When interstitial oxygen near the interface between amorphous ZrO2 and the underlying amorphous Al2O3 (in a-ZrO2, 5.3 Å from interface 1, nearest neighbours 1 O + 2 Zr (q = +2) and 3 Zr (q = -2)) is calculated with HISS (remark: one site in one model; the defect moves or rebonds away from this site; the same calculation in HSE06 missed its lab check), the +2/+1 trap level above the valence band edge of amorphous ZrO2 is 1.11 eV.